Computed values

LDA gives NaLi2GaI4 (space group I4/mmm, No. 139) (remark: doubtful: the cell and its end members may not have kept one structure) an energy of mixing from Na3GaI4 and Li3GaI4 in the I4/mmm structure of 15.54 meV/atom.
WC gives CoPtCu10 (space group C2/m, No. 12) (P = 6 GPa) a density of states within about 0.4 eV of the Fermi level of 0.568 states/eV per atom, a spin polarisation near the Fermi level of -41.73 % and a largest spin moment on one atom of 1.324 μB.
r2SCAN gives AgPd2Sn (space group P4mm, No. 99) a density of 10.47 g/cm³, a mean distance to the nearest neighbour of 2.765 Å, a lattice constant a of 3.512 Å, a lattice constant c of 5.646 Å and a mean distance from the Pd site to its 12 nearest neighbours of 2.954 Å.
PBEsol gives ordered BaAl1.5Ga0.5Se4 (space group Pm, No. 6) a hole mass (harmonic mean over directions) of 0.816 m_e, a shear modulus (Hill average) of 17.29 GPa, a Young's modulus (Hill average) of 43.66 GPa, a highest zone-centre vibration of the computed cell of 419.6 cm⁻¹, an energy of mixing from BaGa2Se4 and BaAl2Se4 in the Cccm structure of 0.516 meV/atom and a Poisson's ratio (Hill average) of 0.262.